Q: What does r2SCAN, with a whole hole give for (SF3)(BF4) (Pnma) (element: S, hole: whole)?
A: The first inflection of the S K edge with a whole hole is 2477.5 eV, the first peak of the S K edge with a whole hole is 2478.0 eV, the cross-section at the first peak of the S K edge with a whole hole is 1.381 Mb and the tallest peak of the S K edge with a whole hole is 2478.0 eV.